compound & space group & functional & calculated energy gap [eV] \\
\hline
TaPBr & P-3m1 & r2SCAN+rVV10 & 0.00 \\